formula  case  theory  remark  electron affinity [eV]
Hf₂Se₃S  ultrathin sheet, uniaxial ε = +1.6% along the shortest lattice translation  DFT (PBE)  -  4.99
Sc₂Ge₂Se₅  ultrathin sheet, +2% in-plane biaxial strain  DFT (PBE)  -  5.13
SnBiSbSe4  sheet  revPBE  doubtful  4.84
BiSnSbS₄  ultrathin sheet  DFT-LDA  doubtful  5.45